Simulation summary

At the r2SCAN meta-GGA level, an Al vacancy near the interface of SiO2 on polar Al0.25Ga0.75N surfaces (0.6 Å into the Al0.25Ga0.75N from interface 1, the metal face, (0001), of Al0.25Ga0.75N against SiO2, at a site bonded to 3 N + 1 O) (remark: one site in one model; a broken-symmetry spin state; the same calculation in HSE06 missed its lab check) shows an effective correlation energy U (charge -1) of 0.82 eV.